{"formula": "trigonal HfTa₂C₃", "sg": "P3̄m1", "case": "(101̄0) surface, 11.0 Å film", "xc": "DFT-PBE", "remark": "doubtful: it includes the strain energy of another functional's geometry", "surface energy σ [J/m^2]": 3.84}
{"formula": "rhombohedral Be₂Co₄GaGe", "sg": "R3̄m", "case": "(112̄0) surface, 7.7 Å film", "xc": "PET-OMat-S (machine-learned potential)", "surface energy σ [J/m^2]": 1.97}
{"formula": "fcc Ru", "case": "(001) surface, 15.1 Å film", "xc": "DFT-PBEsol", "surface energy σ [J/m^2]": 3.48}
{"formula": "CaCd2Sb2", "sg": "P-3m1", "case": "(10-11) surface, 14.2 Å film", "xc": "MACE-MPA-0 (machine-learned potential)", "surface energy σ [J/m^2]": 0.53}
{"formula": "L11 CoPt", "case": "(101̄0) surface, 4.6 Å film", "xc": "PET-OMat-S (machine-learned potential)", "surface energy σ [J/m^2]": 1.97}
{"formula": "rhombohedral Li₃Ga₂", "sg": "R3̄m", "case": "(101̄1) surface, 10.9 Å film", "xc": "r2SCAN+D3(BJ)", "remark": "doubtful: it includes the strain energy of another functional's geometry", "surface energy σ [J/m^2]": 0.98}
{"formula": "D022 NbPd₃", "case": "(100) surface, 5.8 Å film", "xc": "PET-OMAD-S (machine-learned potential)", "surface energy σ [J/m^2]": 2.25}
{"formula": "L12 Fe₃Pt", "sg": "Pm3̄m", "case": "(111) surface, 6.4 Å film", "xc": "DFT-PBE", "remark": "doubtful: it includes the strain energy of another functional's geometry", "surface energy σ [J/m^2]": 2.04}
{"formula": "CdSe", "sg": "Fm-3m", "case": "(001) surface, 8.5 Å film", "xc": "AM05", "remark": "doubtful: it includes the strain energy of another functional's geometry", "surface energy σ [J/m^2]": 0.34}
{"formula": "PbS", "sg": "P63mc", "case": "(11-20) surface, 4.1 Å film", "xc": "PET-OMat-S (machine-learned potential)", "surface energy σ [J/m^2]": 0.19}
{"formula": "trigonal ZrTa₂C₃", "sg": "P3̄m1", "case": "(101̄0) surface, 5.6 Å film", "xc": "PET-MAD-S 1.6 (machine-learned potential)", "surface energy σ [J/m^2]": 3.84}
{"formula": "tetragonal Ti₂CN", "sg": "P4/mmm", "case": "(110) surface, 8.5 Å film", "xc": "DFT-PBEsol", "surface energy σ [J/m^2]": 1.62}
{"formula": "tetragonal ZrGeO₄", "sg": "I4₁/a", "case": "(001) surface, 10.5 Å film", "xc": "vdW-DF-cx", "remark": "doubtful: it includes the strain energy of another functional's geometry", "surface energy σ [J/m^2]": 1.37}
{"formula": "trigonal AuPdSn₂", "sg": "P3̄m1", "case": "(112̄0) surface, 8.4 Å film", "xc": "DFT (LDA)", "remark": "doubtful: it includes the strain energy of another functional's geometry", "surface energy σ [J/m^2]": 1.15}
{"formula": "rhombohedral Li₂ZrMoO₆", "sg": "R3̄", "case": "(112̄0) surface, 7.6 Å film", "xc": "DFT (LDA)", "surface energy σ [J/m^2]": 1.34}
{"formula": "orthorhombic HfPtSi₂", "sg": "Pmn2₁", "case": "(100) surface, 6.2 Å film", "xc": "DFT-PBEsol", "remark": "doubtful: it includes the strain energy of another functional's geometry", "surface energy σ [J/m^2]": 1.39}